## ScPd₆Cu (Fm3̄m), (111) surface
the study of adsorption in BEEF-vdW (on RPBE's structures) results
Bayesian error estimate σ for the adsorption energy of carbon (BEEF-vdW): 0.41 eV
BEEF-vdW ensemble standard deviation of the CH₃ adsorption energy: 0.14 eV
standard deviation of E_ads(C) − E_ads(CH₃) over the BEEF-vdW ensemble: 0.39 eV

## ordered Sr₀.₈Ca₀.₂O (I4/m)
r²SCAN+rVV10 results
formation energy: -3.1 eV/atom

## Fe₂CoPt₄Cu (P4mm)
r2SCAN meta-GGA results
net magnetization: 1.2 μ_B/atom

## Zr₂Ga₃ (Fdd2), (011) surface
r2SCAN meta-GGA results
surface energy per unit area: 1.8 J/m²

## tetradymite-type Bi₂Te₂Se
rev-vdW-DF2 results
computed offset of the lowest direct gap above the band gap E_g in a free-standing single layer: 0.33 eV
isolated-layer ionization energy IE (work function if metallic): 5.59 eV
vacuum potential step across an isolated monolayer: 0.00 eV
computed band gap shift of the free-standing single layer relative to the bulk: 0.72 eV
areal magnetization of an isolated monolayer: 0 μB per nm²

## K2SeO3 (P-3)
HSE06 hybrid DFT results
computed band gap: 5.7 eV

## Y₃AcBi₈Ta₄O₂₈ (P2/m)
r²SCANh results
volume: 15 Å³ per atom

## GaIrO4 (Cmmm)
r2SCAN meta-GGA results
net magnetization: 0.0 μ_B/atom

## Cs2TiAs2O8 (Pnma)
HSE06 hybrid DFT results
computed band gap: 5.8 eV

## BiScO4 (P2/c)
G₀W₀@r²SCAN results
computed G₀W₀ quasiparticle band gap: 2.75 eV

## Tm₇Ta₈MnC₁₆ (P1̄)
r2SCAN meta-GGA results
remark: 4f moments left out; the magnetic order is undecided
largest local moment: 3.14 Bohr magnetons
saturation magnetic polarisation J_s: 0.00 T
abs((N_↑ − N_↓)/(N_↑ + N_↓)) at E_F: 0.00 %
FM stabilisation energy against the most favourable competing order: -2 meV per magnetic atom

## Pb₃TiO₅ (P4mm)
r²SCAN+rVV10 results
electron self-trapping energy: 0.18 eV
electron polaron level below the CBM: 0.74 eV
E_ST (electron localised on a metal or metalloid): 0.18 eV

## SrIrO₃ (Cmcm)
r2SCAN meta-GGA results
volume: 12 Å³ per atom

## η-Hf₃N₂ (R3̄m), (0001) surface, slab: large
r2SCAN meta-GGA results
ΔE_H* (r2SCAN): -1.46 eV

## Ca₃WO₆ (P2₁/c)
r2SCAN meta-GGA results
r2SCAN high-frequency relative permittivity: 4.04

## Ba4SnRu3O12 (R-3m)
r2SCAN meta-GGA results
remark: the magnetic order is undecided
largest local moment: 1.14 Bohr magnetons
saturation magnetic polarisation J_s: 0.00 T